Computed values

crystal & space group & case & measured & theory & result \\
\hline
Al2NP & No. 160 & (0001) in-plane biaxial strain of -1.5% & - & MACE-MPA-0 (machine-learned potential) & lowest optical phonon frequency at Γ (imaginary shown as negative) 155.6 cm^-1 \\
YHf2Zr & No. 25 & +1.2% uniaxial deformation along [001] & - & r²SCAN & lowest optical phonon frequency at Γ (imaginary shown as negative) 72.60 cm^-1 \\
ordered In0.5Ga0.5N & No. 156 & pressure: 2 GPa & - & GFN1-xTB (tight binding) & lowest optical phonon frequency at Γ (imaginary shown as negative) 77.59 cm^-1 \\
Ca2HfSnO6 & No. 12 & - & - & LDA & lowest optical phonon frequency at Γ (imaginary shown as negative) 44.13 cm^-1 \\
InOCl & - & 2D sheet, +1.2% equibiaxial in-plane strain & - & optB88-vdW & lowest optical phonon frequency at Γ (imaginary shown as negative) 60.72 cm^-1 \\
ZrNb2 & No. 227 & - & - & PET-OMat-S (machine-learned potential) & lowest optical phonon frequency at Γ (imaginary shown as negative) 109.1 cm^-1 \\
MgAl2O4 & R3m & -1.5% biaxial strain in the (0001) plane & unstrained MgAl2O4 (Fd-3m): electronic permittivity 3 (from n squared); unstrained MgAl2O4 (spinel, Fd-3m): refractive index 1.719 (ceramic, at 546 nm) & GGA-PBE & lowest optical phonon frequency at Γ (imaginary shown as negative) 224.6 cm^-1; average electronic part of the relative permittivity 3.112; n_avg (long-wavelength limit, mean over directions) 1.764; optical birefringence (extraordinary minus ordinary) 0.006 \\
B2 RuSi & - & applied [001]–[110] shear of +2.4% & - & GGA-PBE & lowest optical phonon frequency at Γ (imaginary shown as negative) 191.4 cm^-1 \\